Computed values

- Ti2MoWGe4Si4 [C222]: HSE06 density of electronic states g(E) within roughly 0.4 eV on either side of the Fermi level 0.231 states/eV per atom, G_VRH 117.6 GPa, VRH-averaged elastic modulus E 284.1 GPa, maximum phonon frequency at Γ (simulation cell) 412.1 1/cm, enthalpy of mixing ΔH_mix from the F222 end members TiWGe2Si2 and TiMoGe2Si2 -0.154 meV per atom, Poisson's ratio (Hill) 0.208
- Li2MgSnSe2Te2 [C2]: r2SCAN+rVV10 heat of formation -0.92 eV per atom
- KLiAgVTe4 [I-4], on the lattice of KNaLiVTe4: r²SCAN average nearest-neighbor distance 2.781 Å, Ag-site bond length averaged over the 4 nearest neighbours 2.894 Å
- TaTiB4 [P6/mmm]: PBEsol ρ_0 × λ (∥ c) 8.203 10⁻¹⁶ Ω m²
- Ge3Si2C [P3m1], +1% biaxial strain in the (10-10) plane: GFN1-xTB (tight binding) (remark: without LO-TO splitting) highest phonon wavenumber at q = 0 (without LO–TO splitting) 694 1/cm
- Zr2CO [R-3m], -0.5% uniaxial strain along [0001]: OFR2 V/N 12.5 A^3/atom
- SnSe2 [I-42d], -1.5% uniaxial strain along [110]: DD-RSH-CAM computed bandgap energy 2.69 eV [experimental value: unstrained SnSe2 (CdI2 type, P-3m1): band gap = 0.97 eV (single crystal, 300 K, indirect, forbidden transitions, optical absorption edge)]
- InGa3PAs3 [R3m], +1% uniaxial strain along [1-100]: HSE06 computed lowest direct bandgap 0.815 eV